At the PBEsol + Landauer transport level, Si at the (10-11)[1-210] symmetric tilt grain boundary in hcp Ru (substituting for Ru, 2.53 solute atoms per nm²) (remark: the same calculation in r2SCAN missed its lab check on pure metals' clean boundaries; may not be converged) shows a segregation-induced change in GB specific resistance of 0.258 fΩ m², an areal resistance of 0.541 fΩ m², a mean electron reflection probability of 46.7 % and a Landauer conductance per unit cross-sectional area of 0.8621 ×10¹⁵ S/m². According to PBEsol + Landauer transport, interstitial O solute at an asymmetric Σ23 40.5° grain boundary in bcc Mo with (5 -14 3)/(-5 -13 6) boundary planes (stability rank 3 (of 86 sites, from the most stable down) by ML interatomic potential, 0.66 solute atoms per nm² of area) (remark: the same calculation in r2SCAN missed its lab check on pure metals' clean boundaries) has a segregation-induced change in GB specific resistance of 0.013 fΩ m², an areal resistance of 0.904 fΩ m², an average electron reflection coefficient, incident from the (5 -14 3) grain of 53.5 %, an average electron reflection coefficient, incident from the (-5 -13 6) grain of 52.9 % and a Landauer conductance per unit cross-sectional area of 0.5880 ×10¹⁵ S/m².